DFT results

a free-standing (101) film of 6 cation layers cut from tetragonal (P42/nmc) HfO2, indexed on a 3.6 × 3.6 × 5.2 Å cell, bare, doped with 1 La for Hf and 1 interstitial H per 45 Å² cell, dopants in the second cation layer
functional: r2SCAN+rVV10
remark: not checked against measurements; the doped film is only metastable
solution energy (taking up hexagonal La2O3 and H2O and giving off monoclinic HfO2): -0.229 eV per La
change on doping in the vacuum-level step (face near the dopants minus far face): 0.09 eV

substrate-free Hf₀.₅Zr₀.₅O₂ film 6 cation layers thick, cut parallel to the (101) plane of the tetragonal P42/nmc crystal, indexed on a 3.6 × 3.6 × 5.2 Å cell, Hf and Zr in alternate planes, bare, doped with 2 La for Hf and 1 O vacancy per 45 Å² cell, dopants in the middle layers
functional: r2SCAN on r2SCAN+rVV10 geometries
remark: not checked against measurements; includes the doped film's leaving its phase
solution energy (taking up hexagonal La2O3 and giving off monoclinic HfO2): -0.436 eV per La
magnitude of the change on doping in the vacuum-level step: 0.48 eV

substrate-free ZrO₂ film 6 cation layers thick, cut parallel to the (101) plane of the tetragonal P42/nmc crystal, indexed on a 3.6 × 3.6 × 5.2 Å cell, bare, doped with 1 La for Zr and 1 interstitial H per 45 Å² cell, dopants in the outermost cation layer
functional: r2SCAN on r2SCAN+rVV10 geometries
remark: not checked against measurements
solution energy (taking up hexagonal La2O3 and H2O and giving off monoclinic ZrO2): -2.196 eV per La
change on doping in the vacuum-level step (face near the dopants minus far face): -1.17 eV